| crystal | space group | case | method | remark | result |
|---|---|---|---|---|---|
| MgCd2S2Te | Cm | - | SevenNet-0 (machine-learned potential) | - | volume per atom 28.2 Å³/atom |
| Y2PtNiC | P4/mmm | neutral missing Pt atom, 30-atom supercell, elemental reference states | PBEsol | - | E_f 2.04 eV |
| Na2LiRh3S6 | R-3 | - | r2SCAN+rVV10 | doubtful: it includes the strain energy of another functional's geometry | E_mix (ref. LiRhS2 and NaRhS2, both P-3m1) 12.91 meV per atom |
| Ta2Pt9In | P4/mmm | neutral Ta on the Pt site (site 4 of 4), 24-atom supercell, elemental reference states | r²SCAN | - | E_f 0.49 eV |
| CeTeCl | P4/nmm | - | r²SCAN | - | magnetic moment 0.33 μB/atom |
| NiPd3Au2Zn2 | Fmmm | - | r²SCAN | - | enthalpy of formation -0.27 eV atom⁻¹ |
| Hf6MoAl | C2/m | neutral Hf-on-Al antisite, 32-atom cell | r2SCAN+D3(BJ) | - | average DOS within approximately ±0.4 eV of the Fermi level 1.008 states/eV per atom |
| Hf3Pt2PdZnIn2 | Amm2 | (010) surface, 12.9 Å film | vdW-DF-cx | - | average DOS within approximately ±0.2 eV of the Fermi level 0.686 states/eV per atom |